{"compound": "rhombohedral moly disulfide", "system": "interstitial iron atom", "method": "HSE06", "remark": "a lower state may be missing; a further charge may be stable; this method missed its lab check", "highest stable charge [e]": 2, "lowest stable charge [e]": 0.00}
{"compound": "gaseous BFBr", "system": "name: bromofluoroboron", "method": "ωB97M-V//ωB97X-D3(BJ)", "change in the cation's energy on relaxing from the neutral's geometry [eV]": -1.56, "change in the anion's energy on relaxing from the neutral's geometry [eV]": -0.76}
{"compound": "BHCl₂* on Rh(111)", "method": "RPBE//rev-vdW-DF2", "remark": "the same calculation in rev-vdW-DF2 missed its lab check on binding energies", "harmonic free energy of adsorption at 10 Pa (200 °C) [eV]": 0.56, "harmonic free energy of adsorption at 10 Pa (300 °C) [eV]": 0.82, "harmonic free energy of adsorption at 10 Pa (400 °C) [eV]": 1.07}
{"compound": "reaction Mo(CH2CHCH2)Cp(CO)2* → Mo(CH2CHCH2)Cp(CO)* + CO* on Mo(110) precovered with 1.7 CH2CHCH2 per nm²", "system": "surface cell area 1.75 nm²", "method": "r2SCAN+rVV10//rev-vdW-DF2", "remark": "the same calculation in rev-vdW-DF2 missed its lab check on clean surfaces' barriers", "energy of the transition state relative to the gas-phase reactant [eV]": -5.24, "energy of the transition state less that on the clean surface, both relative to the gas [eV]": 0.09}
{"compound": "Al(CH3)3 adsorbed on Al-terminated θ-CuAl2(001) precovered with 2.2 hfac per nm²", "system": "1.83 nm² cell, hfac: hexafluoroacetylacetonate", "method": "rev-vdW-DF2", "remark": "the layer rearranges into a lower form than its reference; the search may have missed a lower arrangement of the layer", "net Bader charge on the adsorbate [e]": 0.07, "work function change on adsorption [eV]": -0.29, "highest harmonic wavenumber of the adsorbate [cm-1]": 3099}
{"compound": "alpha-aluminum(III) oxide", "system": "nitrogen-on-oxygen substitution, charge state -1, free-carrier scattering neglected, defect concentration 1 × 10²⁰ cm⁻³, directionally averaged", "method": "HSE06 (partly with r2SCAN force constants) + T-matrix and Boltzmann transport", "remark": "the same calculation in r2SCAN missed its lab check on dopants that give free carriers; the defect's scattering is probably a little low", "lattice thermal conductivity at 300 K (with only the defect's force-constant change) [W/(m K)]": 36.0}
{"compound": "surface reaction SiF₃I* → SiF₂I* + F* on the Si-terminated IrSi(011) surface (axes b < a < c)", "method": "harmonic transition-state theory on optB88-vdW//rev-vdW-DF2", "remark": "the same calculation in rev-vdW-DF2 missed its lab check on barriers; the path may rise further; only an estimate, as no saddle converged; further bonds break past the saddle", "log10 of the forward rate constant in s⁻¹ (200 °C)": 6.3, "log10 of the forward rate constant in s⁻¹ (300 °C)": 7.4, "log10 of the forward rate constant in s⁻¹ (400 °C)": 8.1, "log10 of the backward rate constant in s⁻¹ (300 °C, per site at unit coverages)": -5.3, "log10 of the reaction probability per collision from the gas (300 °C)": -4.7}
{"compound": "amorphous Ga-Zn oxide (Ga:Zn = 1:1)", "system": "Zn atom (neighbours O at 1.85 and 2.00 Å; nearest metal Ga at 2.71 Å; 2.17 Å from the defect) with the most spin in its sphere at an O vacancy (charge +1; the missing O was bonded to 2 Ga and 1 Zn; nearest metals Ga at 1.9 Å, Zn at 2.2 Å, Ga at 2.9 Å, Ga at 3.0 Å and Ga at 3.6 Å)", "method": "r2SCAN", "remark": "not checked against measurements; a learned potential made the glass; the isotropic part lacks core polarization; this form is never the stable one in HSE06", "isotropic ⁶⁷Zn hyperfine coupling [MHz]": 365, "principal ⁶⁷Zn hyperfine value (smallest in size) [MHz]": 353, "principal ⁶⁷Zn hyperfine value (middle in size) [MHz]": 356, "principal ⁶⁷Zn hyperfine value (largest in size) [MHz]": 385}
{"compound": "rhombohedral barium metatitanate", "space_group": "R3m, no. 160", "system": "strontium-on-titanium substitution", "method": "r2SCAN", "Bader charge of the Sr atom (defect charge -2) [e]": 1.53}
{"compound": "indium mononitride", "space_group": "P6₃mc, no. 186", "system": "(0001) intrinsic stacking fault with ...ABABCACA... stacking, electron concentration 10×10²⁰ cm⁻³", "method": "r2SCAN", "expansion normal to the fault [Å]": 0.032}
{"compound": "hydroxylated α-cristobalite SiO₂(101) (single silanols, 4.9 OH/nm²)", "system": "surface O atom (bonded to H and Si, and to Al of the adsorbate; 0.1 Å above the adsorbate-free surface's top heavy atom) beside intact adsorbed AlMe2(OiPr), adsorption density 0.61 nm⁻²", "method": "PBEsol ΔSCF on r2SCAN+rVV10 geometries", "remark": "its lab check passed, but had no case like this", "core-level O 1s binding energy (from the vacuum level of the adsorbate-free surface, calibrated to one measured line) [eV]": 539.81, "core-level O 1s binding-energy shift (relative to the substrate's own line) [eV]": 1.87}
{"compound": "rearranged hydroxylated hexagonal La₂O₃(0001) surface with OH groups, after substitution of Cl for 10.0 OH per nm²", "system": "removal of one surface atom as LaCl3(g), 1.20 nm² surface cell", "method": "RPBE//r2SCAN+rVV10", "remark": "not checked against measurements; a rebuilt layer, which a real surface needn't reach; an upper bound", "removal energy (at the easiest site found, with any ligands taken from the surface) [eV]": 2.70}
{"compound": "non-crystalline sp² BN", "system": "one Xe atom, site of lowest insertion energy in one supercell, nearest atom of the unperturbed glass 3.12 Å from its center, tightest contact Xe–B 3.16 Å", "method": "PBE0-D3(BJ) on r2SCAN+rVV10 geometries", "remark": "not checked against measurements; the glass is a bond-switching model", "solution energy (from the free gas, negative if bound) [eV]": -0.16}
{"compound": "isolated system of one neutral nickel atom and one neutral xenon atom", "system": "energetically lowest electronic state obtained", "method": "scalar-relativistic r2SCAN", "highest occupied orbital energy (1.3 Å apart) [eV]": -6.18, "highest occupied orbital energy (1.4 Å apart) [eV]": -5.69, "highest occupied orbital energy (1.5 Å apart) [eV]": -5.30, "highest occupied orbital energy (1.6 Å apart) [eV]": -4.74, "highest occupied orbital energy (1.8 Å apart) [eV]": -3.85, "highest occupied orbital energy (2 Å apart) [eV]": -3.29}
{"compound": "Ga–SiH₃ bond cleavage in gas-phase Ga(SiH₃)", "method": "r2SCAN-D4//ωB97X-D3(BJ)", "remark": "not checked against measurements", "bond dissociation energy at 0 K [eV]": 2.13}
{"compound": "I dissociation step SiI₂OC(CH₃)(CHC(CH₃)(O))(ad) → SiIOC(CH₃)(CHC(CH₃)(O))(ad) + I(ad) on the Si-terminated PtSi(011) slab (bulk cell with b < a < c)", "method": "harmonic transition-state theory on rev-vdW-DF2", "remark": "this method missed its lab check on barriers", "log10 of the forward rate constant in s⁻¹ (200 °C)": 11.0, "log10 of the forward rate constant in s⁻¹ (300 °C)": 11.3, "log10 of the forward rate constant in s⁻¹ (400 °C)": 11.5, "log10 of the backward rate constant in s⁻¹ (300 °C, per site at unit coverages)": 8.0}
{"compound": "substrate-free HfO₂ film 6 cation layers thick, cut parallel to the (010) plane of the monoclinic P21/c crystal", "system": "oxygen replaced with nitrogen on both faces, 1 × (3 out, 2 in) per face per 26 Å² cell", "method": "r2SCAN+rVV10", "remark": "not checked against measurements", "polar displacement of the cations relative to the anions in the film's middle (in-plane magnitude) [Å]": 0.041, "polar displacement of the cations relative to the anions in the film's middle (out-of-plane magnitude) [Å]": 0.000}
{"compound": "InGaZnO₄ in the amorphous phase", "system": "In atom (bonded to 5 O; to 6 O without the defect; 2.23 Å from the defect) at an O vacancy (charge +2; the missing O was bonded to 2 In and 1 Zn; nearest metals In at 2.2 Å, Ga at 2.4 Å, Zn at 2.7 Å, Ga at 3.0 Å and In at 3.0 Å)", "method": "r2SCAN", "remark": "such values missed their lab check, which had only other elements; a learned potential made the glass", "quadrupole coupling C_Q of ¹¹⁵In [MHz]": -206, "field-gradient asymmetry η": 0.24}
{"compound": "amorphous gallium zinc oxide with an atomic Ga:Zn ratio of 5:1", "system": "O atom (bonded to 3 Ga; 3.44 Å from the defect) at interstitial H (charge -1; as H on metal; nearest metals Ga at 1.7 Å, Ga at 2.0 Å, Ga at 2.2 Å, Ga at 2.7 Å and Ga at 2.9 Å)", "method": "r2SCAN", "remark": "not checked against measurements; a learned potential made the glass; usually not the lowest form at this charge; without the cell's charged background, about 0.2 eV higher per unit of positive charge; with the core hole its sign may differ", "initial-state O 1s binding-energy shift (relative to its element's mean in the defect-free film) [eV]": -0.81, "initial-state O 1s binding-energy shift (relative to the same atom without the defect) [eV]": -0.34}
{"compound": "beta-trisilicon tetranitride", "space_group": "P6₃/m, no. 176", "system": "complex of a magnesium-on-silicon substitution and an interstitial hydrogen atom, charge 0, spin 1/2, about Cs symmetry, nucleus: Si with 4 N at 1.73 to 1.74 Å, 3.33 Å from the atom with the most spin, mean of 2 alike", "method": "PBEsol on HSE06 geometries", "net spin on the atom (in its Voronoi cell) [electrons]": 0.002}
{"compound": "gas-phase dissociation ZnH(vinyl)⁺ → ZnH + C2H3⁺", "method": "ωB97M-V//ωB97X-D3(BJ)", "remark": "not checked against measurements", "dissociation energy at 0 K [eV]": 2.74}
{"compound": "Sb substituting for Si at the coincidence interface of tetragonal WSi2(110) with Si-terminated 3C-SiC(111)", "system": "areal solute density 1/0.71 nm⁻², commensurate 4:9 surface cells, θ = 0.2°, ε(SiC) = -1.7%, -2.5%", "method": "RPBE", "remark": "not checked against measurements; an idealized interface, with no sites tried inside the SiC", "segregation energy from a substitutional site in bulk WSi2 (negative if bound) (most stable site) [eV]": -1.55}
{"compound": "isolated system of one neutral chlorine atom and one neutral tin atom", "system": "for the lowest state found, signed by the polarity of the tin end", "method": "scalar-relativistic r2SCAN", "dipole moment (2 Å apart) [D]": 0.07, "dipole moment (2.2 Å apart) [D]": 1.34}
{"compound": "4H-SiC", "space_group": "P63mc", "system": "P on Si's site next to a vacancy of C, in its lowest form at each charge", "method": "r2SCAN", "remark": "not checked against measurements", "lowest principal value of the elastic dipole (positive if it expands the crystal) (charge 0) [eV]": -18.7, "middle principal value of the elastic dipole (positive if it expands the crystal) (charge 0) [eV]": -2.4, "highest principal value of the elastic dipole (positive if it expands the crystal) (charge 0) [eV]": 12.4}
{"compound": "solid C12H32GeN4 (SMILES CC(C)[NH][Ge]([NH]C(C)C)([NH]C(C)C)[NH]C(C)C)", "system": "molecular crystal, space group C2, 1 formula unit per primitive cell, hypothetical packing copied from the Si analogue", "method": "r2SCAN-D4//rev-vdW-DF2", "remark": "the same calculation in rev-vdW-DF2 missed its lab check on differences between like compounds", "static sublimation energy (no vibrations) [kJ/mol]": 125.9, "sublimation enthalpy at 298 K (estimated as the static energy minus 2RT) [kJ/mol]": 121.0, "D4 dispersion part of the static sublimation energy [kJ/mol]": 70.7}
{"compound": "the aqueous cleavage of the Ge-Si bond of Ge(OSiH3)3-SiH3 (a cluster model of SiGe under its native oxide) by HF2⁻", "system": "3 further explicit waters, etchant at 1 mol/L, an alternative to the lowest path found, associative path", "method": "ωB97M-V/SMD//B3LYP-D4", "remark": "this method missed its lab check; ωB97M-V's barriers for Ge and SiGe are far above those from measured etch rates", "Gibbs energy barrier at 25 °C (largest rise from the reactants or any minimum reached first) [kJ/mol]": 168.4}
{"compound": "aqueous-phase acidic hydrolysis of the silicon–nitrogen bond by H₃O⁺ in silicon nitride modeled as the Si(NH₂)₃-N(SiH₃)₂ cluster", "system": "associative pathway, 3 additional explicit waters, etchant concentration 1 mol/L", "method": "ωB97M-V/C-PCM//B3LYP-D4", "remark": "this method missed its lab check", "Gibbs energy of the third intermediate relative to the separated reactants (adduct, 25 °C) [kJ/mol]": -99.4, "Gibbs energy of the fourth intermediate relative to the separated reactants (adduct, 25 °C) [kJ/mol]": -19.6, "Gibbs energy of the fifth transition state relative to the separated reactants (H transfer, 25 °C) [kJ/mol]": -16.4, "Gibbs energy of the fifth intermediate relative to the separated reactants (adduct, 25 °C) [kJ/mol]": -34.5, "Gibbs energy of the sixth transition state relative to the separated reactants (Si-N breaks, 25 °C) [kJ/mol]": -27.3, "Gibbs energy of the product complex relative to the separated reactants (25 °C) [kJ/mol]": -108.0}
{"compound": "Mg₂Cu", "space_group": "Fddd, no. 70", "system": "(101) top surface, current along [010], single crystal, fully diffuse surfaces, axes chosen so that a < b < c", "method": "r2SCAN + a Boltzmann size-effect model", "remark": "not checked against measurements; its bulk resistivity comes from a calculation that missed its lab check", "thin-film resistivity at 295 K (5 nm thick) [μΩ cm]": 21.8, "thin-film resistivity at 295 K (10 nm thick) [μΩ cm]": 14.6, "thin-film resistivity at 295 K (20 nm thick) [μΩ cm]": 10.6}
{"compound": "bare TiN(100) versus amorphous SiO2 with 4.1 OH per nm²", "system": "initial uptake of (benzene)(1,3-cyclohexadiene)ruthenium after the inhibitor acetic acid (100 Pa; a full layer wherever it stays), precursor at 10 Pa", "method": "transition-state theory on rev-vdW-DF2//r2SCAN+rVV10 (no better than guessing on published processes)", "remark": "this method missed its lab check on sticking probabilities; first steps on ideal surfaces, not a film's selectivity; one patch of a glass that a learned potential made; the slab has a lower form; this approach missed its lab check on selectivity; uptake on SiO2 may be too low; uptake on TiN(100) is rough", "log10 of the uptake rate on TiN(100) over that on SiO2 (150 °C)": -24.9}
{"compound": "AlMe3 adsorbed on bare β-Ga2O3(010)", "system": "0.73 intact molecules per nm²", "method": "ωB97M-V//r2SCAN+rVV10", "remark": "not checked against measurements; partly dissociated, with a bond stretched by over 18%; the surface is metastable, as it has a lower form; at best metastable, as a reacted form is lower in r2SCAN+rVV10", "adsorption energy (against half a free Al2Me6 molecule) [eV]": -2.24}
{"compound": "In-Ga-Zn oxide (amorphous, 5:1:6 metal atomic ratio)", "system": "O atom (bonded to 2 In and 2 Zn; 2.74 Å from the defect) at an O vacancy (charge +2; the missing O was bonded to 2 In and 2 Zn; nearest metals Zn at 2.3 Å, In at 2.4 Å, Zn at 2.5 Å, In at 2.6 Å and Zn at 3.0 Å)", "method": "r2SCAN", "remark": "such values missed their lab check; a learned potential made the glass; the sign means little, as η is near 1", "quadrupole coupling C_Q of ¹⁷O [MHz]": 1.90, "field-gradient asymmetry η": 0.96}
{"compound": "iridium", "space_group": "Fm3̄m, no. 225", "system": "surface step with line direction [011] on the (100) plane, stepped (7 1̄ 1) face without reconstruction, monolayer steps, 9.5 Å terrace width, 7-coordinate Ir atom counting bonds up to 3.25 Å", "method": "PBEsol", "outward displacement from the bulk site (normal to the vicinal surface) [Å]": -0.17, "mean change in its bond lengths from the bulk [%]": -2.3, "centre of its occupied d states (relative to the Fermi level) [eV]": -2.84}